DFT results

compound & space group & case & functional & remark & result \\
\hline
HgZn₂SSe₂ & P3m1, No. 156 & - & PET-MAD-S 1.6 (machine-learned potential) & - & lowest optical phonon at the zone centre (negative if imaginary) 26.60 cm⁻¹ \\
ordered InP₀.₂₅As₀.₂₅Sb₀.₅ & R3m, No. 160 & at 0.5 GPa & r2SCAN & without LO-TO splitting & highest zone-center phonon frequency 302 cm⁻¹ \\
NbCu & P4/mmm & on the lattice of NbPt & r2SCAN & - & resistivity from phonons at 300 K (in the basal plane) 16.94 μΩ cm; resistivity from phonons at 300 K (along c) 35.38 μΩ cm; electron-phonon coupling constant λ 0.871; electrons' mean free path at 300 K 3.351 nm \\
Ge₂Te₃ & R3̄m, No. 166 & - & r2SCAN+rVV10 & - & lowest optical phonon at the zone centre (negative if imaginary) 41.32 cm⁻¹ \\